DFT results

Q: What does LAK on r2SCAN geometries give for the F-43m phase of GaP with Si-for-P substitution at 6.25% of the P positions (doping level 1.5×10²¹ cm⁻³) (periodic array of neutral dopants, at the undoped r2SCAN lattice, no spin-orbit coupling) (remark: not checked against measurements)?
A: The VBM position above EF in the charged, jellium-compensated undoped cell with the same hole count is 0.321 eV.

Task: estimate the r²SCAN result for ZnTe (F-43m) with Sb on 6.25% of the Te sites (1.1×10²¹ cm⁻³) (periodic array of neutral dopants, at the undoped r2SCAN+rVV10 lattice, no spin-orbit coupling) (remark: not checked against measurements).
Answer: EF depth below EV (undoped host in the RBA, same hole density p) 0.252 eV and rigid-band density of states at the Fermi level of the undoped host at the same hole concentration 7e+21 per eV per cm³

Q: What does LAK on r2SCAN+rVV10 geometries give for MoS2 (2H polytype, P63/mmc) containing 7.7×10²⁰ Sb atoms per cm³ on 2.08% of its S lattice sites (bulk layered crystal, periodic array of neutral dopants, at the undoped r2SCAN+rVV10 lattice, no spin-orbit coupling) (remark: not checked against measurements)?
A: The VBM position above EF in the charged, jellium-compensated undoped cell with the same hole count is 0.385 eV.

Task: estimate the TASK on r2SCAN geometries result for heavily zinc-doped silicon (Fd-3m, 3.12% of sites substituted, 1.5×10²¹ cm⁻³) (periodic array of neutral dopants, at the undoped r2SCAN lattice, no spin-orbit coupling) (remark: not checked against measurements).
Answer: EF depth below EV (undoped host in the RBA, same hole density p) 0.673 eV and rigid-band density of states at the Fermi level of the undoped host at the same hole concentration 7.9e+21 per eV per cm³